DFT results

Sc3PtGa2Al3 (P-62m) / r²SCAN / electronic DOS in a window of about ±0.2 eV centered on the Fermi energy: 0.238 states/eV per atom